[r2SCAN meta-GGA] amorphous Ga2O3 (a-Ga2O3), Ga atom (bonded to 4 O; 3.22 Å from the defect) at an O vacancy holding two H (charge 0; as two H on metals; the missing O was bonded to 3 Ga; nearest metals Ga at 1.7 Å, Ga at 2.1 Å, Ga at 2.9 Å, Ga at 3.2 Å and Ga at 3.5 Å) (remark: not checked against measurements; a learned potential made the glass; with the core hole its sign may differ): initial-state Ga 1s core-level binding energy shift relative to the Ga average in the defect-free film = 0.07 eV, initial-state Ga 1s core-level binding energy shift relative to the same atom in the defect-free structure = 0.30 eV
[r²SCAN+rVV10] pristine Ta(110) surface, reaction BCl3 → BCl2* + Cl* (dissociative adsorption), 1.23 nm² supercell (remark: this method missed its lab check on barriers): energy barrier measured from the adsorbed state = 0.05 eV, transition state energy with respect to the isolated reactants = -2.51 eV, reverse reaction barrier = 1.43 eV
[r²SCAN-D4//ωB97X-D3(BJ)] gas-phase dissociative ionization e⁻ + Y(allyl)3 → Y(allyl)2 + allyl⁺ + 2 e⁻ (remark: not checked against measurements): 0 K thermochemical limit for the reaction = 11.28 eV
[HISS] a regular C-C bond near the interface of SiO2 on the polar faces of 4H-SiC (model 4), 1.1 Å into the 4H-SiC from interface 1, the Si face, (0001), of 4H-SiC against SiO2, total charge +1, reaction: among the atoms of C-H-C, a step that breaks C-H and forms C-C and O-H (remark: one path at one site in one model; a more direct path may be much lower; not checked against measurements): Ea,fwd = 1.41 eV
[HSE06 on r²SCAN geometries] amorphous InGaZnO4 generated with a cooling rate of 270 K/ps, Zn atom (bonded to 4 O; 2.74 Å from the defect) at interstitial H (charge +1; as a hydroxyl; nearest metals Zn at 2.3 Å, Zn at 2.6 Å, In at 2.7 Å, Ga at 2.7 Å and Zn at 2.7 Å) (remark: such values missed their lab check; a learned potential made the glass): zinc-67 quadrupolar coupling C_Q = 23.7 MHz
[rev-vdW-DF2] SiH2CH3 adsorbed on Si-terminated TaSi2(10-12) precovered with 3.9 N(CH3)2 per nm², 1.53 nm² cell (remark: the surface itself rearranges): shortest Si(adsorbate)–Si(surface) bond length = 2.55 angstrom, minimum adsorbate–surface Si–Ta distance = 2.58 angstrom, minimum adsorbate–surface H–Ta distance = 1.88 angstrom, length of the C–H bond in the adsorbed state = 1.10 angstrom, length of the C–Si bond in the adsorbed state = 1.89 angstrom, r_max(Si–H), adsorbate-internal bonds = 1.70 angstrom
[r²SCAN+rVV10] dimerized Si0.5Ge0.5(100)-(2×1) with all dimer atoms singly capped by hydrogen, etch step (*Ge)(*Si)(*SiH)GeH + HF(g) → (*Ge)(*SiH)GeHF + *SiH (HF breaking the Ge-Si back bond), initial Ge coordination: H 1.54, Si 2.40, Si 2.46, Ge 2.44 Å, 2.40 Å bond broken, cell area 1.22 nm² (remark: one random arrangement of the alloy): equilibrium length of the product's new Ge-F bond = 1.77 angstrom, equilibrium length of the product's new Si-H bond = 1.48 angstrom
[B3LYP-D4/C-PCM] TS3 structure on the aqueous-phase pathway for Si–Ge scission of Si(OH)3-Ge(GeH3)3 (a molecular model of SiGe) by the HF2⁻ anion, 3 further explicit waters, etchant at 1 mol/L, associative path; at this point: 3 H transfers: silicon–germanium separation along the bond to the leaving group = 4.033 angstrom, imaginary frequency magnitude = 1352 cm⁻¹
[r2SCAN meta-GGA] GaAl3P4 (space group P-43m), Cr on Ga's site, an ordered alloy: r_min(Cr–P), charge state q = +1 = 2.32 angstrom, Δr(Cr) from the lattice site, q = +1 = 0.02 angstrom, r_min(Cr–P), charge state q = 0 = 2.37 angstrom, Δr(Cr) from the lattice site, q = 0 = 0.08 angstrom, r_min(Cr–P), charge state q = -1 = 2.41 angstrom, Δr(Cr) from the lattice site, q = -1 = 0.01 angstrom
[transition-state theory on RPBE with PBEsol's prefactor] isolated Cu adatom on Al(111) whose top layer contains Co at a fraction of 1/4 (remark: not checked against measurements; the adatom is partly embedded, or the surface buckles under it; the clean slab's structure differs between functionals; the added element's arrangement is assumed; the prefactor is assumed, and may be tenfold off): exchange frequency per pathway with a surface atom at 25 °C = 3.8e-11 s⁻¹, exchange frequency per pathway with a surface atom at 100 °C = 1.6e-06 s⁻¹, exchange frequency per pathway with a surface atom at 250 °C = 0.30 s⁻¹, exchange frequency per pathway with a surface atom at 400 °C = 250 s⁻¹
[PBEsol on r²SCAN+rVV10 geometries] V_O at the 180° (010) domain wall in orthorhombic Pca2_1 Hf0.5Zr0.5O2, with the tetragonal pattern kept and the polar layers in register, cations ordered in planes that alternate along c, at -1% biaxial strain across the polar axis, charge 0, defect at (0.25, 0.75, 0.25) of the non-polar parent's cell, 3-fold O site, one defect per 53 Å² of wall, wall moving with oxygen staying in its cation tetrahedron (remark: not checked against measurements; the wall slides freely from some places): Ea for domain-wall motion past the defect (overall, easy direction) = 0.189 eV, maximum cumulative energy rise as the domain wall passes the defect, harder direction = 0.199 eV
[RPBE//rev-vdW-DF2] reaction HfCp(NH)Cl3* → HfCpCl3* + NH* on Hf/N-terminated HfN(100): activation energy from the adsorbed reactant = 2.25 eV
[binary-encounter-Bethe (BEB) theory on Hartree-Fock orbitals with an ωB97M-V threshold] gaseous Ga(OiPr), name: isopropoxogallium (remark: this method missed its lab check): total electron ionization (EI) cross-section maximum = 12.4 Å²
[r²SCAN ΔSCF on r²SCAN+rVV10 geometries] AlN(10-10) with 1 ML of NH2 on Al and 1 ML of H on N (1 ML = one per top-layer atom of that element), O atom (bonded to Mo; accepting an H bond from N; one of 2 alike) of intact adsorbed MoO2Cl2, at a coverage of 1.08/nm² (remark: not checked against measurements): O 1s BE shift, initial-state part (reference: O bonded to Mo in gas-phase MoO2Cl2) = -2.26 eV
[r²SCAN+rVV10] W monomer on Mo(211) (remark: the slab's magnetism may be an artefact): shortest adatom–Mo bond length at the saddle point of the hop with the lowest activation energy = 2.35 angstrom, zTS − z_top(clean) for the lowest-barrier hop = 1.02 angstrom, QTAIM (Bader) charge at the saddle point of the lowest-barrier hop = -0.27 e, adatom spin moment magnitude (Hirshfeld) at the lowest-barrier hopping saddle point = 0.04 μB
[HSE06 hybrid DFT] cubic diamond (C), substitutional technetium, charge +1, spin 1, about Td symmetry, nucleus: C with 4 C at 1.53 to 1.55 Å, 4.39 Å from the atom with the most spin, mean of 12 alike: A_iso(¹³C) = 0.24 MHz, anisotropic ¹³C HFC A_aniso (A∥ = A_iso + 2A_aniso) = 0.22 MHz, atomic spin population (Voronoi partitioning) = 0.000 electrons
[RPBE//r²SCAN+rVV10] β-Si3N4(0001) terminated with 6.0 NH2 and 6.0 NH groups per nm², reaction N-H* + Cu(hfac)2 → N-Cu(hfac)* + Hhfac (first ligand exchange), 1.50 nm² supercell (remark: r2SCAN+rVV10 missed its lab check on barriers; the path ends above the lowest product, and the step's own rise may be far lower): Ea,overall incl. desorption (largest energy increase from any state to a later one) = 1.73 eV
[ωB97M-V/C-PCM//B3LYP-D4] the aqueous cleavage of the Al-P bond of AlCl2(H2O)-PH2 (a cluster model of AlP) by HCl, 3 further explicit waters, etchant at 1 mol/L, its parts already together, a path on which the metal first binds the new group (remark: this method missed its lab check; the change with temperature is unreliable; the metal has fewer neighbors than in many solids, so may react far more easily than its film; the metal may hold too few waters; ωB97M-V's barriers on metals are below measured ones): log10 of the Eyring rate constant per bond (s⁻¹) at 80 °C and 1 M preassociated etchant = 4.7
[r²SCAN+rVV10] atomic N adsorbed on hydroxylated monoclinic ZrO2(-111), with 2.3 terminal OH, 2.3 bridging OH and 2.3 H2O per nm², surface coverage 0.75 /nm² (remark: at best metastable, as a reacted form is lower in r2SCAN+rVV10; a bond of the surface opens): energy cost of deforming the surface to its adsorbed geometry = 3.19 eV, interaction energy between the distorted adsorbate and distorted surface = -4.71 eV, non-local van der Waals contribution to the adsorption energy = -0.09 eV, change in vibrational zero-point energy (ZPE) due to adsorption = 0.10 eV, highest adsorbate harmonic frequency = 1236 cm⁻¹
[DD-PBE0 on HSE06 geometries] monoclinic HfO2, yttrium on the hafnium site next to zirconium on the hafnium site, charge +1, spin 1, about C1 symmetry, nucleus: Zr with 7 O at 2.00 to 2.27 Å, part of the defect, 3.65 Å from the atom with the most spin (remark: the sign means little, as η is near 1): quadrupolar coupling constant of ⁹¹Zr = -27.5 MHz
[r²SCAN+rVV10] OH-terminated α-cristobalite SiO2(101) with 4.9 single Si-OH groups per nm², band of the rock of CH3 bonded to O (6 modes per cell) at the reacting site before the step O-Hf(OMe)3* → O-HfH(OMe)2* + H2C=O (earlier: Hf(OMe)4 monomer binds at O-H and loses OMe as MeOH), 1.6 nm² surface cell (remark: not checked against measurements): IIR per cell (E ⊥ surface) = 6.8 km/mol
[DFT (PBEsol)] W (space group Im-3m), [0-11] step (for a miscut toward (100)) on the (211) surface, non-reconstructed (12 5 5) vicinal slab, 1 ML step height, 15.5 Å terrace width (remark: the same calculation in r2SCAN+rVV10 missed its lab check; depends on the convention for the terraces' area, here their perpendicular projection): energy to form one repeat length of step edge = 670 meV, step energy per unit length = 150.2 meV/Å
[r²SCAN on r²SCAN+rVV10 geometries] adsorbate-free Ru(0001), surface Ru atom (bonded to 9 Ru, and to O and C of the adsorbate; level with the adsorbate-free surface's top heavy atom; one of 2 alike) beside intact adsorbed Co(CO)3(NO), at a coverage of 0.99/nm² (remark: partly dissociated, with a bond stretched by over 18%): ground-state Bader charge of Ru = 0.14 e, Bader charge of Ru with the core hole (hole charge included) = -0.15 e
[PBEsol on r²SCAN geometries] interstitial Ca impurity in a-Si:H with hydrogen concentration of 10 at.%, charge q = +2, average of all cells (remark: not checked against measurements; a learned potential made the glass; a saddle is unconfirmed; a lower path may be missing): effective migration barrier over 10 Å, measured from the lowest site = 1.88 eV
[harmonic transition-state theory on RPBE//rev-vdW-DF2] reaction Al(N(CH3)2)Cl2* → AlCl2* + N(CH3)2* on Al/Cu-terminated η2-CuAl(001) (axes b < c < a): base-10 logarithm of the forward reaction rate constant in s⁻¹ at 200 °C = 1.6, base-10 logarithm of the forward reaction rate constant in s⁻¹ at 300 °C = 3.8, base-10 logarithm of the forward reaction rate constant in s⁻¹ at 400 °C = 5.3, base-10 logarithm of the per-site reverse rate constant in s⁻¹ at 300 °C and unit coverages = 9.5, log10 of the probability of reaction per surface impingement from the gas at 300 °C = -2.0
[ωB97M-V//ωB97X-D3(BJ)] insertion reaction SiCl(CH3)3 + SiF2 → CH3SiCl(CH3)SiF2CH3 in the gas phase: κ_Eck at 100 °C for the highest-lying TS = 1.1, κ_Eck at 200 °C for the highest-lying TS = 1, κ_Eck at 300 °C for the highest-lying TS = 1, κ_Eck at 400 °C for the highest-lying TS = 1
[r²SCAN on HSE06 geometries] wurtzite GaN, aluminum on the gallium site next to boron on the gallium site, charge +1, spin 1/2, about Cs symmetry, nucleus: Ga with 4 N at 1.93 to 2.05 Å, 5.21 Å from the atom with the most spin: ⁶⁹Ga quadrupole coupling constant = 24.0 MHz, atomic spin population (Voronoi partitioning) = 0.001 electrons
[RPBE] palladium vacancy at the silicon-terminated (011) face of PdSi in the MnP structure, most stable termination, unreconstructed (remark: not checked against measurements; its lowest form is Si vacancy plus Si on Pd's site; this ideal face wouldn't be stable in equilibrium): effective formation energy (stoichiometric bulk reference, 300 °C) = 0.25 eV
[harmonic transition-state theory on r²SCAN+rVV10//rev-vdW-DF2] reaction step RuCl4* + Al(CH3CH(CH2)CH3)3* → RuCl3* + Al(CH3CH(CH2)CH3)3Cl* on RuAl(110) with both Al and Ru in the terminating layer (remark: the same calculation in rev-vdW-DF2 missed its lab check on barriers; only an estimate, as no saddle converged; the slab's lower magnetic state isn't used; further bonds break past the saddle): log10 of the forward rate coefficient in s⁻¹ per surface site at 200 °C, for unit coverages of the reactants = -7.6, log10 of the forward rate coefficient in s⁻¹ per surface site at 300 °C, for unit coverages of the reactants = -3.9, log10 of the forward rate coefficient in s⁻¹ per surface site at 400 °C, for unit coverages of the reactants = -1.3, base-10 logarithm of the per-site reverse rate constant in s⁻¹ at 300 °C and unit coverages = 7.4
[rev-vdW-DF2] bare Pt(111) substrate, ordered monolayer of the phosphonic acid C11H23O3P (R-PO(OH)2 → RPO3H* + ½ H2, R = undec-10-enyl), molecular coverage 5 nm⁻², 1 per periodic cell (remark: not checked against measurements; includes a rearrangement of the surface): ΔE_rxn per molecule (vs uncoated surface + gas, negative if favourable) = -1.59 eV, area-normalised energy of reaction between the uncoated substrate and the vapour (negative when exothermic) = -8.0 eV/nm²
[DD-RSH-CAM] cristobalite-like GeSe2 (space group I-42d), Cd on Ge's site: transition level ε(0/−2) measured from the VBM = 1.33 eV, transition level ε(0/−2) measured down from the CBM = 1.52 eV
[optB88-vdW//rev-vdW-DF2] AlI3 on Al-terminated θ-CuAl2(001) with 6.8 preadsorbed I atoms per nm², supercell area of 1.46 nm² (remark: the same calculation in rev-vdW-DF2 missed its lab check on clean surfaces; the surface itself rearranges): Ead (negative = bound) = -0.68 eV